- CoCuO4 (Cmmm), on the lattice of IrCuO4: revTPSS DOS within ~0.2 eV of E_F 0.647 states/eV per atom, spin polarisation of the electronic states near the Fermi level -36.61 %, maximum spin magnetic moment on a single atom 1.006 Bohr magnetons
- Co2PtCuO4 (P2/c, no. 13), at 4 GPa: PBEsol+DMFT long-time d-shell moment in the paramagnet (maximum over sites) 0.028 Bohr magnetons, largest instantaneous d-electron local moment 1.043 Bohr magnetons, mass enhancement factor 1.030
- Pt2Cu3 (R-3m): rVV10 formation energy per atom -0.04 eV per atom
- Cu2Ni5V (I4/mmm, no. 139), +2.4% biaxial strain in the (001) plane: LDA DOS within ~0.2 eV of E_F 0.647 states/eV per atom
- NiMnCoFe (P2/m, no. 10): PBEsol (remark: not the ground state) average Mn-site bond length (12 nearest neighbors) 2.446 Å
- C3H3BrO2 (Cmc21, no. 36): HSE06+D3 computed E_g 4.18 eV
- Al4PdSc5 (P4/mmm, no. 123): vdW-DF2 (remark: doubtful) DOS within ~0.2 eV of E_F 0.474 states/eV per atom
- CuSrSb (P4/nmm, no. 129), on the lattice of SrCuBi: PBEsol ⟨d_NN⟩ 2.902 Å, average Sb-site bond length (4 nearest neighbors) 2.764 Å
- MgAg2GeSe4 (Ama2): PET-MAD-S 1.6 (machine-learned potential) mean atomic volume 25.9 Å^3/atom
- BaCa3Rh6Cu2 (R3m): SOGGA11 computed E_g 0.00 eV
- Cu3La3Sb4 (I-43d, no. 220): HSE06 computed E_g 0.54 eV
- PtTlPO6 (P312, no. 149): HSE06 computed E_g 1.94 eV
- C26H26Br2N2S3 (P-1, no. 2): HISS CBM effective mass 1.73 m_e
- SnW3Mn2 (Cmmm, no. 65): PBEsol+SOC (remark: doubtful: the result may owe much to the strain of another method's geometry) DOS within ~0.2 eV of E_F 0.839 states/eV per atom, maximum spin magnetic moment on a single atom 1.429 Bohr magnetons, largest single-atom μ_orb (magnitude) 0.026 Bohr magnetons
- MoW3O12 (I4mm, no. 107): PBEsol (remark: doubtful: two programs disagree under PBEsol) reflectance at 589 nm 26.07 %, refractive index at 589 nm 2.953, Im(ñ) at 193 nm 0.897
- PrVOSe2 (C2/m): PBEsol magnetic moment per atom 0.80 μ_B/atom
- Mg2NiCd (Fm-3m): HSE06 computed E_g 0.00 eV
- Mn6PdFe2 (C2/m, no. 12): SevenNet-0 (machine-learned potential) (remark: not the ground state) mean atomic volume 11.5 Å^3/atom
- TiZr4LuGe4 (P4/m, no. 83): r2SCAN B_0 121 GPa
- epsilon-Co (P4132, no. 213), -1.2% biaxial strain in the (001) plane: HISS magnetic moment per atom 1.84 μ_B/atom [observed: unstrained Co (P63/mmc): saturation moment per atom = 1.7 μB (0 K)]
- NiFr2H4 (I4/mmm, no. 139): PBEsol Voigt–Reuss–Hill shear modulus 5.07 GPa, polycrystalline Young's modulus (Hill) 13.49 GPa, elastic tensor component C11 16.11 GPa, elastic tensor component C12 11.07 GPa, elastic tensor component C13 9.99 GPa
- W2S3 (P21/m, no. 11), +1% biaxial strain in the (001) plane, other dimensions held: MVS computed E_g 0.00 eV
- δ-GaSe (P63mc), +3% shear strain between [1-100] and [11-20]: CHGNet 0.3.0+D3(BJ) (machine-learned potential) strain energy per atom 0.625 meV atom⁻¹, shear stress 0.382 GPa
- NiLaCd2 (Cmcm, no. 63), +1.5% uniaxial strain along [010]: SevenNet-l3i5 (machine-learned potential) mean atomic volume 22.5 Å^3/atom
- TiPt5P (P4/mmm), +3% biaxial strain in the (001) plane, other dimensions held: PET-OMat-S (machine-learned potential) strain energy per atom 37.97 meV atom⁻¹, average in-plane stress (σ_xx + σ_yy)/2 (tensile > 0) 12.28 GPa
- AgCo4 (R-3m, no. 166): EAM (force field) Voigt–Reuss–Hill shear modulus 52.96 GPa, polycrystalline Young's modulus (Hill) 142.8 GPa, elastic tensor component C11 242.3 GPa, elastic tensor component C12 118.8 GPa, elastic tensor component C13 105.1 GPa, elastic tensor component C33 270.1 GPa
- Sr2Cs2AsSb (P4mm, no. 99): r2SCAN mean atomic volume 45.1 Å^3/atom
- Zr4Pt2NiPd (Pm): r2SCAN cell parameter a 5.393 Å, b 4.305 Å, lattice parameter c 6.378 Å, volumetric mass density 10.32 g cm⁻³, ⟨d_NN⟩ 2.739 Å, lattice angle β of the conventional cell 90.04 deg
- Si2GeSn (Pmm2, no. 25), +1.5% biaxial strain in the (001) plane: PET-OMAD-S (machine-learned potential) strain energy per atom 3.248 meV atom⁻¹, average in-plane stress (σ_xx + σ_yy)/2 (tensile > 0) 1.459 GPa
- TiNiAgAl (F-43m): HSE06 elastic tensor component C13 130.9 GPa, elastic tensor component C33 148.3 GPa, elastic tensor component C44 75.62 GPa, Poisson's ratio from the Hill-averaged bulk and shear moduli 0.385
- In2BAl2P5 (I-4m2): r2SCAN formation energy per atom -0.33 eV per atom
- H4MnO2Cl2 (C2/m, no. 12), +3% uniaxial strain along [001], other dimensions held: r2SCAN (remark: not the ground state) ⟨d_NN⟩ 1.384 Å, min. H–1NN distance 0.976 Å, maximum distance from H to its first-shell neighbors 0.976 Å